Computed values

Compound	Symmetry	Functional	Result
tetragonal Pd9TiLa2	P4/mmm	r2SCAN	interband ε2 (0.5 eV) 23; interband ε2 (0.75 eV) 9.1; interband ε2 (1 eV) 9.5; interband ε2 (1.25 eV) 18; interband ε2 (1.5 eV) 25; interband ε2 (2 eV) 23
trigonal Ni2YSrAs2	P-3m1	r2SCAN	absorption of a small sphere in water (400 to 700 nm) 24 μm²/μm³; absorption of a small sphere in water (700 to 1350 nm) 8.8 μm²/μm³
tetragonal AlZnRh4Fe2	P4/mmm	r2SCAN	mean Bader basin volume (Fe) 10.1 Å³; mean Bader basin volume (Rh) 17.5 Å³; mean Bader basin volume (Zn) 10.5 Å³; mean Bader basin volume (Al) 5.3 Å³
Rb3MnCr2Cl9	P-3m1	r2SCAN+U+rVV10	formation energy -1.80 eV per atom
monoclinic ScY2Rb3Se6	C2/m	r2SCAN+rVV10	computed band gap 2.06 eV
trigonal ZnCu2Y3	P-3m1	r2SCAN	wavelength (dip in reflectance) 430 nm; reflectance (dip in reflectance) 35 %
alpha-Nb3Br8	-	r2SCAN+rVV10	field gradient Vzz (Nb) -2.90 ×10²¹ V/m²; field gradient's asymmetry (Nb) 0.93; quadrupole coupling size (Nb) 22.4 MHz; highest NQR line (Nb) 3.46 MHz
tetragonal Mg2B24C	P-4n2	GW (G0W0 from r2SCAN)	computed band gap 3.59 eV